DFT results

Compound	Space group	Case	Method	E_f [eV]
LaAgOSe	P4/nmm	neutral La vacancy, 32-atom cell, from the pure elements	DFT (r2SCAN)	10.7